First-principles data

Within r2SCAN with HSE06 band edges, Va(O) in IrP3O9 (P-1) (Wyckoff 2i, x = 0.33, y = 0.88, z = 0.07, growth conditions giving the defect its lowest formation energy) (remark: further charges may be stable) is found to have a defect formation energy ΔHD,q (q = 0, EF = EV) of 1.05 eV, a defect formation energy ΔHD,q (q = -1, EF = EV) of 4.16 eV and a defect formation energy ΔHD,q (q = -2, EF = EV) of 8.41 eV.
Al on Ti's site in La2TiO5 (Pnma) was studied in r2SCAN with HSE06 band edges, where its full width at half maximum of the emission band at 300 K for electron capture at charge 0 equals 0.76 eV.
Within r2SCAN with HSE06 band edges, Sm(Ca) in CaCuP (P6_3/mmc) is found to have a number of unpaired spins in the +1 charge state (4f electrons not counted) of 0.00 and a number of unpaired spins in the 0 charge state (4f electrons not counted) of 1.
Diffusion of interstitial Ni in zircon-type ZrSiO4 (q=0) was studied in HSE06 (remark: this method missed its lab check), where its [0 0 1] migration barrier equals 0.03 eV.
Va(S) (q = 0) in YGaS3 (Ama2) (4b position, fractional coordinates (0.25, 0.39, 0.71), sulfur-rich conditions) was studied in r2SCAN+rVV10, where its E_f equals 3.02 eV.
Within r2SCAN, a random alloy of La0.5Gd1.5O3 (P-3m1) is found to have an atomic volume of 14.8 Å³ per atom.
The (001) surface of PdAg2S (Cmcm) (outermost layer Ag2S, subsurface Pd and, on the other side, outermost layer Pd, subsurface Ag2S) was studied in r2SCAN, where its mean surface excess energy per unit area equals 0.85 J m⁻² and its mean direction-averaged surface stress (tensile positive) equals 1.1 N/m.
O vacancy in AgCu3O2 (R-3m) (in the growth that favours it most) was studied in r2SCAN with HSE06 band edges (remark: further charges may be stable), where its formation energy ΔEf with the Fermi level at the center of the bandgap equals 0.77 eV.
Within r2SCAN+rVV10 with HSE06 band edges, Sb on Sn's site in Zn2SnSe4 (I-4) is found to have a number of unpaired electrons in the +1 charge state of 0.00, a number of unpaired electrons in the 0 charge state of 1 and a number of unpaired electrons in the -1 charge state of 0.00.
C on Sb's site in Ti2FePtSb2 (I-42d) (in the growth that favours it most) was studied in r2SCAN with HSE06 band edges (remark: further charges may be stable), where its defect formation energy ΔHD,q (q = +2, EF = EV) equals 3.92 eV, its defect formation energy ΔHD,q (q = +1, EF = EV) equals 4.39 eV and its defect formation energy ΔHD,q (q = -1, EF = EV) equals 5.78 eV.
Within r2SCAN, a randomly substituted solid solution of Sn0.123Mg0.877O (Fm-3m) (remark: The cell didn't keep the structure that is given, since its atoms moved up to 1.1 Å from their sites and it was strained by 7%, so its values are those of a distorted form) is found to have an atomic volume of 10.5 Å³ per atom.
Within r2SCAN with HSE06 band edges, Yb(Li) in LiBeP (P4/nmm) (optimal growth conditions for forming the defect) is found to have a formation energy ΔEf with the Fermi level at the center of the bandgap of 0.94 eV.